- InGeS3 (P-31m), holes: HSE06 + SOC S (900 K, doping 1e+18 cm⁻³) 737 uV/K, S (900 K, doping 1e+19 cm⁻³) 539 uV/K, S (900 K, doping 1e+20 cm⁻³) 340 uV/K, S (900 K, doping 1e+21 cm⁻³) 144 uV/K